Simulation summary

| Compound | Symmetry | Case | Method | Remark | Surface energy per unit area [J/m^2] |
|---|---|---|---|---|---|
| Ag2SiS3 | P21/c | (001) surface | DFT-r2SCAN | - | 0.22 |
| CeSn$_3$O$_8$(210) slab | P2/c, #13 | - | DFT-r2SCAN | - | 1.29 |
| W2MoN3 | P4/mmm | (001) surface | DFT-r2SCAN | - | 2.16 |
| TlAgMgHgS4 | I-4 | (103) surface | DFT-r2SCAN | perhaps lowered by a distortion | 0.43 |
| Ca$_2$LaGeS$_4$Cl$_3$(100) slab | Cmc2$_1$, #36 | - | DFT-r2SCAN | - | 0.34 |
| Lu$_2$Sc$_4$WN$_8$(010) slab | Cm, #8 | - | DFT-r2SCAN | - | 2.36 |
| GeSi7 | I-42m | (116) surface | r2SCAN+rVV10 | - | 1.58 |
| Fe$_{23}$B$_6$(010) slab | Cmmm, #65 | - | DFT-r2SCAN | - | 2.60 |